DFT results

Q: What does PBE give for Ho3S4 (space group I-43d)?
A: The V/N is 20.2 Å3/atom.

Task: estimate the r2SCAN+rVV10 result for ZrNI (space group P-3m1).
Answer: theoretical band gap 0.92 eV